DFT results

I substituting for one Al atom at a depth of 2.1 Å in Al/Ru-terminated RuAl(110) by r²SCAN+rVV10 on rescaled rev-vdW-DF2 geometries (remark: the same calculation in rev-vdW-DF2 missed its lab check on pure metals; the slab may have a lower magnetic state) -> substitution energy of I for Al (I referenced to gas-phase HI minus ½ H$_2$, Al to solid Al) 3.36 eV, energy change on moving the impurity to this site from an equivalent site 4.2 Å below the surface 0.08 eV
K at an Ru site in a-Ru$_{46}$W$_{28}$N$_{26}$, site-averaged by PBEsol on r²SCAN geometries (remark: not checked against measurements; a learned potential made the glass; only 2 sites gave a value) -> E$_{sub}$ (vs. bulk K and bulk Ru) 3.42 eV
substitutional Ir at a top-layer Si site of Co/Si-terminated CoSi(100) by rev-vdW-DF2 (remark: this method missed its lab check on pure metals; the clean slab may be magnetic) -> substitutional formation energy E$_{form}$ (Ir supplied by solid iridium, Si removed to solid silicon) 2.04 eV
Si-terminated ZrSi$_2$(021) with one Si atom in the surface plane replaced by Ti, axes c < a < b by BEEF-vdW on rescaled rev-vdW-DF2 geometries (remark: the same calculation in rev-vdW-DF2 missed its lab check on pure metals; magnetic, but relaxed without spin) -> substitutional formation energy E$_{form}$ (Ti supplied by solid titanium, Si removed to solid silicon) 1.50 eV, energy change on moving the impurity to this site from an equivalent site 5.6 Å below the surface 0.42 eV
Y at an W site in a-W$_{39}$Si$_{23}$N$_{38}$, site-averaged by r2SCAN meta-GGA (remark: not checked against measurements; a learned potential made the glass) -> E$_{sub}$ (vs. bulk Y and bulk W) -1.43 eV
Nb in place of one Co atom in the top plane of the Co/Si-terminated CoSi2(110) surface by r²SCAN+rVV10 on rescaled rev-vdW-DF2 geometries (remark: the same calculation in rev-vdW-DF2 missed its lab check on pure metals) -> substitution energy ΔE$_{sub}$ (Nb source: solid Nb, Co sink: bulk ferromagnetic Co) 0.83 eV
Ta substituting for one Si atom 5.4 Å below the Si-terminated (021) surface of TiSi$_2$ in the C49 structure, b the longest axis and a the shortest by rev-vdW-DF2 (remark: this method missed its lab check on pure metals; the real surface would probably be partly covered by its own adatoms) -> substitutional formation energy E$_{form}$ (Ta supplied by solid tantalum, Si removed to solid silicon) 1.45 eV
K at an W site in a-W$_{39}$Si$_{23}$N$_{38}$, site-averaged by PBEsol on r²SCAN geometries (remark: not checked against measurements; a learned potential made the glass) -> E$_{sub}$ (vs. bulk K and bulk W) 2.61 eV
one Zr atom in Cu(100) (substitutional site, top surface layer) by r²SCAN+rVV10 on rescaled rev-vdW-DF2 geometries (remark: the same calculation in rev-vdW-DF2 missed its lab check on pure metals) -> substitutional formation energy E$_{form}$ (Zr supplied by solid zirconium, Cu removed to solid copper) 0.26 eV, energy change on moving the impurity to this site from an equivalent site 5.4 Å below the surface -0.26 eV
Sn in place of one Si atom 2.1 Å below the Sc-terminated ScSi(010) surface, axes c < a < b by BEEF-vdW on rescaled rev-vdW-DF2 geometries (remark: the same calculation in rev-vdW-DF2 missed its lab check on pure metals) -> impurity formation energy E$_{form}$ for Sn in place of Si, relative to the elemental solids α-Sn and Si 1.10 eV
Mg_Mo in MoSi$_2$(10$\bar{1}$1) (hexagonal, Si termination, site depth 1.7 Å), magnesium relaxes away from the ideal site by RPBE on rescaled rev-vdW-DF2 geometries (remark: the same calculation in rev-vdW-DF2 missed its lab check on pure metals) -> substitutional formation energy E$_{form}$ (Mg supplied by solid magnesium, Mo removed to solid molybdenum) 1.48 eV, energy change on moving the impurity to this site from an equivalent site 4.6 Å below the surface -1.17 eV
substitutional Nb on one Si site 4.5 Å below the Si-terminated IrSi(011) surface, axis convention b < a < c by BEEF-vdW on rescaled rev-vdW-DF2 geometries (remark: the same calculation in rev-vdW-DF2 missed its lab check on pure metals; a whole plane shifted sideways, so it may depend on the slab's size) -> substitutional formation energy E$_{form}$ (Nb supplied by solid niobium, Si removed to solid silicon) 1.27 eV
Re at an Ti site in a-Ti$_{42}$Si$_8$N$_{50}$, site-averaged by RPBE on r²SCAN geometries (remark: not checked against measurements; a learned potential made the glass) -> E$_{sub}$ (vs. bulk Re and bulk Ti) 3.03 eV
Al/Ni-terminated (110) face of NiAl with one niobium atom substituted at a top-layer aluminum site by rev-vdW-DF2 (remark: this method missed its lab check on pure metals) -> substitutional formation energy E$_{form}$ (Nb supplied by solid niobium, Al removed to solid aluminum) 1.45 eV, energy change on moving the impurity to this site from an equivalent site 4.2 Å below the surface -0.05 eV
Ir substituting for one Ni atom at a depth of 0.1 Å in Ni/Si-terminated NiSi(010), axis convention b < a < c by r²SCAN+rVV10 on rescaled rev-vdW-DF2 geometries (remark: the same calculation in rev-vdW-DF2 missed its lab check on pure metals) -> substitution energy ΔE$_{sub}$ (Ir source: solid Ir, Ni sink: bulk ferromagnetic Ni) -0.19 eV, energy change on moving the impurity to this site from an equivalent site 5.0 Å below the surface 0.24 eV
Rh filling a single Ni vacancy 3.8 Å beneath the δ-Ni$_2$Si(100) surface with Ni termination, axis convention b < a < c by r²SCAN+rVV10 on rescaled rev-vdW-DF2 geometries (remark: the same calculation in rev-vdW-DF2 missed its lab check on pure metals; the clean slab may be magnetic) -> substitution energy ΔE$_{sub}$ (Rh source: solid Rh, Ni sink: bulk ferromagnetic Ni) -0.19 eV